NaAu2Ni2P4 (space group P-3m1) | PET-OMat-S (machine-learned potential) | average volume per atom: 18.5 Å³/atom
Li2Ag (space group P6/mmm), using the Li2Pd cell parameters | DFT (PBEsol) | mean nearest-neighbour (NN) spacing: 2.502 Å | average nearest-neighbor distance at the 14-coordinate Ag site: 2.749 Å